We ran r²SCAN+rVV10 on Mn single atom + 2 V_Se (adjacent, both top layer) in free-standing 1H-WSe2 monolayer (at the site where it settles coming from above) (remark: this method missed its lab check) and found that its height above the sheet's mid-plane is 1.83 Å.